Calculated properties

transition-state theory on rev-vdW-DF2//r²SCAN+rVV10 predicts that tricarbonyl(trimethylenemethane)ruthenium adsorbed on a full inhibitor layer of butylamine (bound by BuNH2 → C4H10N* + ½ H2; 2.5 per nm²), less one molecule per cell, on clean Ru(0001) (10 Pa gas pressure, 1.57 nm² cell) (remark: not checked against measurements; with estimated vibrations) has a log10 of the equilibrium fractional coverage by the intact molecule, ignoring reactions (250 °C) of 0.0. r2SCAN meta-GGA gives an O atom (neighbours Ga at 1.83 Å (which has 3 O), Zn at 2.03 Å (5 O), In at 2.20 Å (6 O), In at 2.64 Å (6 O); 2.82 Å from the defect) at an O vacancy (charge +1; the missing O was bonded to 2 In, 1 Ga and 1 Zn; nearest metals Ga at 1.9 Å, In at 2.4 Å, In at 2.5 Å, Zn at 2.5 Å and In at 3.6 Å) in non-crystalline In–Ga–Zn oxide with [In]:[Ga]:[Zn] = 3:1:1 (remark: a learned potential made the glass; it may ionize in a larger cell; this form is never the stable one in HSE06) a net s spin on the atom (in its PAW sphere) of 0.005 electrons and a net p spin on the atom (in its PAW sphere) of 0.036 electrons. ωB97M-V//ωB97X-D3(BJ) predicts that the product complex of the gas-phase reaction HfCp2Cl2 + HOSiH2OSiH2OH → Hf(OSiH2OSiH2OH)CpCl2 + CpH (singlet; second reactant: a molecular model of a pair of neighbouring silanols; surface modeled: silica) (remark: not checked against measurements) has an enthalpy at 298 K relative to the separated reactants of -71.7 kJ/mol. DFT (PBEsol) predicts that diffusion of the Al vacancy in bulk RhAl (remark: the same calculation in r2SCAN missed its lab check) has a migration barrier of 2.15 eV. DFT (PBEsol) predicts that Co at the Σ7 (321)[-111] symmetric tilt grain boundary in bcc W (substituting for W, 5.32 solute atoms per nm²) (remark: the solute changed the boundary's structure; the functionals differ on the solute's moment) has a magnetic moment of the Co solute of 0.00 μB. HSE06 on r²SCAN geometries gives a Zn atom (neighbours O at 1.87, 1.92 and 2.00 Å; nearest metal In at 2.81 Å; 2.88 Å from the defect) at an O vacancy holding one H (charge 0; as H on metal; the missing O was bonded to 2 In and 1 Zn; nearest metals In at 2.3 Å, Zn at 2.5 Å, Zn at 2.6 Å, In at 2.7 Å and In at 2.8 Å) in amorphous In-Zn oxide (In:Zn = 1:5) (remark: a learned potential made the glass; the structure isn't a minimum in HSE06; this form is never the stable one in HSE06) a net s spin on the atom (in its PAW sphere) of 0.033 electrons, a net p spin on the atom (in its PAW sphere) of 0.053 electrons and a net d spin on the atom (in its PAW sphere) of 0.014 electrons. LAK on r²SCAN geometries gives an In atom (bonded to 5 O and 1 H; to 6 O without the defect; 2.14 Å from the defect) at an O vacancy holding one H (charge -1; as H on metal; the missing O was bonded to 4 In; nearest metals In at 2.2 Å, In at 2.2 Å, In at 2.2 Å, In at 2.3 Å and In at 3.6 Å) in non-crystalline In–Ga–Zn oxide with [In]:[Ga]:[Zn] = 10:1:1 (remark: such values missed their lab check, which had only other elements; a learned potential made the glass; it may ionize in a larger cell; metals trap two of the electrons, and in HSE06 such forms are almost never as stable as charge +1) a quadrupole coupling C_Q of ¹¹⁵In of 227 MHz. rev-vdW-DF2//r²SCAN+rVV10 gives GaEt3 adsorbed on bare amorphous InGaZnO4 (coverage 0.86 per nm², reacted: split into GaC4H10 (on O) and C2H5 (on Ga), 1 Ga-C bond opened) (remark: not checked against measurements; one small patch, and a learned potential made the glass; other products may be lower) a reactive adsorption energy from the gas (negative if exothermic) of -2.56 eV. r2SCAN meta-GGA predicts that a manganese dopant on an yttrium site in cubic yttrium oxide in No. 206 (lowest-energy configuration for each charge state) (remark: the supercell may bias an open shell's anisotropy; not checked against measurements) has a lowest principal value of the elastic dipole (positive if it expands the crystal) (charge +1, Fermi level at the valence band top) of -17.8 eV, a middle principal value of the elastic dipole (positive if it expands the crystal) (charge +1, Fermi level at the valence band top) of -17.8 eV and a highest principal value of the elastic dipole (positive if it expands the crystal) (charge +1, Fermi level at the valence band top) of -14.5 eV. r²SCAN+rVV10 predicts that a Cl atom (bonded to 3 Mo of the surface) of reacted AlCl3 (split into AlCl2 (on O) and Cl (on Mo)) on p(2×1)-O/Mo(110) (0.5 ML, threefold hollow) (adsorbed at a surface density of 0.89 × 10¹⁴ per cm²) (remark: other products may be lower) has a shortest bond length Cl-Mo (to the surface) of 2.47 Å, a longest bond length Cl-Mo (to the surface) of 2.64 Å and a height above the adsorbate-free surface's top heavy atom of 0.8 Å. HSE06-D3//r²SCAN+rVV10 predicts that RuCp2 adsorbed on bare Si(100), with buckled dimers (p(2×2)) (coverage 0.85 per nm², intact) (remark: the same calculation in r2SCAN+rVV10 missed its lab check; partly dissociated, with a bond stretched by over 18%) has an adsorption energy (negative if bound) of -2.30 eV. DFT (PBEsol) predicts that diffusion of the Sc vacancy along the Σ3 (112)[1-10] symmetric tilt grain boundary in L12 Al3Sc (remark: not checked against measurements) has a segregation energy from the same defect in bulk Al3Sc (negative if bound) of -0.38 eV. HSE06 hybrid DFT gives a Si atom (bonded to 1 O at 1.65 Å and 3 Si at 2.35 to 2.54 Å; 1.4 Å from the defect's centre; 0.9 Å into the Si from the interface) at an O vacancy (charge 0; 0.4 Å into the Si from the interface) in a stack of Si(001)–SiO2 interface subjected to a biaxial compression of 1.5% (remark: one small model of the interface) an intrinsic-atomic-orbital (IAO) charge of Si (ground state) of 0.57 e. PBEsol on rescaled r²SCAN geometries gives B bound to the Cu vacancy in CuAl2 (copper dialuminide) in No. 140 (remark: not checked against measurements) a log10 of the vacancies per host atom needed to trap half of the B (100 °C) of -10.6, a log10 of the vacancies per host atom needed to trap half of the B (400 °C) of -6.1 and a log10 of the vacancies per host atom needed to trap half of the B (800 °C) of -4.1. r2SCAN meta-GGA gives interstitial H at the (4,2) single Shockley stacking fault on the (0001) plane of SiC (silicon carbide) in No. 186 (6H polytype, Zhdanov symbol read towards the Si-terminated face, charge state q = +1) a Bader charge of H (on the lowest site in or beside the fault) of -0.03 e, a distance from H to its nearest atom (on the lowest site in or beside the fault) of 1.112 Å, a Bader charge of H (far from the fault) of -0.03 e and a distance from H to its nearest atom (far from the fault) of 1.112 Å. scalar-relativistic r²SCAN predicts that an isolated pair of neutral Cr and Pd atoms (lowest electronic state found) has a highest occupied orbital energy (0.6 Å apart) of -3.48 eV, a highest occupied orbital energy (0.7 Å apart) of -4.06 eV, a highest occupied orbital energy (0.8 Å apart) of -4.18 eV, a highest occupied orbital energy (0.9 Å apart) of -4.31 eV, a highest occupied orbital energy (1 Å apart) of -4.34 eV and a highest occupied orbital energy (1.1 Å apart) of -3.58 eV. HSE06 hybrid DFT predicts that an adatom of In on free-standing monolayer 2H-MoTe2 (remark: not checked against measurements) has a formation energy when neutral (from solid In) of 1.21 eV. r²SCAN+rVV10 gives orthorhombic antipolar ZrO2 (space group No. 61, Pbca) containing yttrium on 6.25% of its cation sites and charge-balancing oxygen vacancies on 1.56% of its O sites (Zr30Y2O63 SQS supercell, one configuration, matched to the polar phase's (001) plane at +1% biaxial strain, own lowest-energy orientation) an effective coordination number of Y of 6.4, a mean bond length of Y of 2.264 Å, an effective coordination number of Zr of 6.7, a mean bond length of Zr of 2.153 Å, an effective coordination number of O of 3.4 and a mean bond length of O of 2.155 Å. transition-state theory on r²SCAN+rVV10 predicts that a ruthenium adatom on gold (100) (remark: this method missed its lab check on barriers; the adatom is metastable, as it's lower once it enters or rearranges the surface) has a rate per path of hopping in the easiest direction (25 °C) of 2e-07 s⁻¹, a rate per path of hopping in the easiest direction (100 °C) of 0.0015 s⁻¹, a rate per path of hopping in the easiest direction (250 °C) of 42 s⁻¹ and a rate per path of hopping in the easiest direction (400 °C) of 12000 s⁻¹. ωB97M-V//ωB97X-D3(BJ) predicts that the F⁻ + RhH2 dissociation channel of isolated RhH2F⁻ (remark: not checked against measurements) has a dissociation energy at 0 K of 2.51 eV. r²SCAN+rVV10 on rescaled r²SCAN geometries predicts that hydrogen in an interstitial position in V2N (divanadium nitride) in No. 162 (another low-lying interstitial site, hydrogen adjacent to 6 vanadium and 2 nitrogen atoms, 1.96 Å from the nearest vanadium position in the perfect crystal) (remark: not checked against measurements) has a relative energy (above r2SCAN's most stable site, which has H next to 6 V and 2 N; without zero-point energy) of 0.06 eV. r²SCAN-D4/SMD//B3LYP-D4 with 12 explicit outer waters predicts that the reaction of [SbF5(OH)]⁻ with HF in water to give [SbF6]⁻ and H2O (remark: not checked against measurements, and ωB97M-V/SMD's mean absolute error on binding constants is 1.8 log units) has a log10 of the equilibrium constant at 25 °C of -3.5. r²SCAN-D4//PBE0-D3(BJ) predicts that the gas-phase reaction GaH2(OSiMe3) → GaH2 + OSiMe3 (remark: not checked against measurements) has a bond dissociation enthalpy at 298 K of 442.3 kJ/mol. r2SCAN meta-GGA gives an O atom (bonded to 2 Ga and 1 Zn; 3.54 Å from the defect) at an O vacancy holding one H (charge +1; as H on metal; the missing O was bonded to 3 Ga; nearest metals Ga at 1.7 Å, Ga at 2.0 Å, Ga at 2.2 Å, Ga at 3.5 Å and Ga at 3.5 Å) in amorphous In-Ga-Zn oxide (In:Ga:Zn = 1:3:2) (remark: not checked against measurements; a learned potential made the glass; without the cell's charged background, about 0.2 eV higher per unit of positive charge; with the core hole its sign may differ) an initial-state O 1s binding-energy shift (relative to its element's mean in the defect-free film) of -0.10 eV and an initial-state O 1s binding-energy shift (relative to the same atom without the defect) of 0.05 eV. HSE06 hybrid DFT predicts that a C dangling bond back-bonded to three Si atoms near the Al2O3/4H-SiC(0001) interface (0.9 Å into the 4H-SiC from interface 2, the C face, (000-1), of 4H-SiC against Al2O3, total charge +1, reaction: among the atoms of C-H + H in a bond of the channel, a step that breaks C-Si, C-H and Al-H and forms C-H and C-Al) (remark: one path at one site in one model; a more direct path may be much lower; this method missed its lab check) has an energy of the transition state relative to the neutral dangling bond alone, H2 in the gas and a hole at the valence edge of 4H-SiC of -1.03 eV. LAK on r²SCAN geometries gives an O atom (bonded to 3 In and 1 Ga at 1.85 to 2.25 Å) in non-crystalline In–Ga–Zn oxide with [In]:[Ga]:[Zn] = 3:2:1 (defect-free quenched configuration #1) (remark: such values missed their lab check; a learned potential made the glass) a quadrupole coupling C_Q of ¹⁷O of -2.56 MHz. ωB97M-V//ωB97X-D3(BJ) gives the gas-phase dissociative ionization e⁻ + AlHMeCl → AlMeCl⁺ + H + 2 e⁻ (remark: not checked against measurements) a thermochemical threshold energy at 0 K of 10.45 eV. HSE06 ΔSCF gives an O atom (bonded to 1 Zn at 1.96 Å and 2 Hf at 1.98 to 2.36 Å; 2.1 Å into the amorphous HfO2 from the interface) in a stack of bilayer of a-HfO2 on top of a-InGaZnO4 (remark: atoms' shifts narrowly missed their lab check; one small model of the interface; the band offset between the layers probably has the wrong sign) a core-level O 1s binding-energy shift (relative to the mean line inside the amorphous InGaZnO4) of -1.09 eV. ωB97M-V//ωB97X-D3(BJ) gives the gas-phase dissociation SnCl3(O2CH)⁻ → SnCl2(O2CH)⁻ (rearranged) + Cl (remark: not checked against measurements) a dissociation energy at 0 K of 1.93 eV. PBE0-D3(BJ) predicts that gaseous [In(NH2)3]2 has a shortest In-N distance (centre to ligand) of 2.053 Å, a longest In-N distance (centre to ligand) of 2.209 Å, an intrinsic atomic orbital charge on the central In of 1.13 e, a Bader charge on the central In of 1.66 e and a distance between the two central atoms of 3.306 Å. r²SCAN+rVV10 gives single Ni atom on freestanding monolayer h-BN with one B vacancy (adsorption site, 71-atom periodic sheet) a highest filled level relative to the vacuum (on the atom's side) of -5.19 eV and a lowest empty level relative to the vacuum (on the atom's side) of -4.60 eV. PBE0-D3(BJ) predicts that the gas-phase reaction InH2(OEt) → InH + EtOH (remark: not checked against measurements) has a reaction enthalpy at 298 K of 38.7 kJ/mol and a reaction entropy at 298 K and 1 bar of 126 J/(mol K).